DFT results

DFT (r2SCAN) gives Sr₃Ir₄Zn₂ in C2/m a NN Ir–Ir separation of 2.45 Å, an Ir–Zn nearest-neighbor distance of 2.57 Å and a Sr–Ir nearest-neighbor distance of 3.01 Å. r2SCAN+rVV10 predicts that Rb₂Sc₂NpS₆ in C2/m has a mean Bader charge on rubidium atoms of 0.82 e, a mean Bader charge on scandium atoms of 1.88 e, a mean Bader charge on neptunium atoms of 2.04 e and a mean Bader charge on sulfur atoms of -1.24 e.